a vacuum-separated Hf0.5Zr0.5O2 (100) slab containing 6 cation planes and constructed from the non-centrosymmetric orthorhombic structure (space group Pca2_1) (polar axis c, Hf and Zr in alternate planes, 1×2 cell, bare, doped with 1 Ta for Hf and 1 N for O per 51 Å² cell, dopants in the second cation layer at the face with the lower vacuum level before doping) was studied in r2SCAN on r2SCAN+rVV10 geometries (remark: the same calculation in r2SCAN+rVV10 missed its lab check; the doped film is only metastable; the doped film is only metastable with the dopants in the middle), where its Ta dopant segregation energy from the center of the film (negative favors segregation) equals -0.161 eV per Ta.